{"formula": "CoPd4Al5", "sg": "P4/mmm, no. 123", "xc": "r²SCAN", "bulk modulus [GPa]": 172}